Na3MgH5 in P4/mbm, ion: H, by: vacancy, directions: 1
functional: r2SCAN (on a learned potential's structures, which DFT didn't relax again where its forces were small, with any size correction from that potential's own relaxations)
migration barrier for H by vacancies: 0.14 eV